1. UIr2Si2 in I4/mmm: MS-B86bl mean density of states in a window of roughly ±0.4 eV centred on EF 0.975 states/eV per atom, largest atomic spin magnetic moment 1.825 μ_B [measured: UIr2Si2 (CaBe2Ge2 type, P4/nmm): ordered moment 0.1 μB (for U, neutron diffraction)]
2. PdTa2(1 1 0) surface in Fmmm, 13.8-Å-thick slab: r2SCAN+SOC work function Φ 4.3 eV
3. Y5IrZn4 in P4/mmm, (110) surface, 9.9 Å film: DFT (LDA) (remark: doubtful: it includes the strain energy of another functional's geometry) γ_surf 1.5 J/m^2
4. AlBN2 in P3m1, Ge substituting for B, 1 in 9: rSCAN (remark: doubtful: it includes the strain energy of another functional's geometry) substitutional energy 2.9 eV
5. CrCuAl2 in P4/mmm: optB88-vdW mean density of states in a window of roughly ±0.4 eV centred on EF 0.581 states/eV per atom, spin polarisation near the Fermi level -2.06 %, largest atomic spin magnetic moment 1.591 μ_B
6. Hf2Nb2Zn(1 0 1) surface in I4/mmm, 9.8-Å-thick slab: PET-OMAD-S (machine-learned potential) γ_surf 2.1 J/m^2
7. PdSiZr in Pnma, Cu on the Pd site, 12.5% Cu-doped: DFT-r2SCAN unit cell dimension a 6.619 Å, cell parameter along the b axis 3.899 Å, lattice parameter c 7.588 Å, mean dopant–neighbour distance over the 12 closest atoms 2.821 Å, relative change in volume per atom -0.576 %
8. dinickel silicide(0 1 0) surface in Pmmn, 7.5-Å-thick slab: PBEsol+DMFT maximum PM-phase persistent d-shell moment 0.176 μ_B, maximum instantaneous local moment of a d shell 0.989 μ_B, quasiparticle mass renormalization 1.411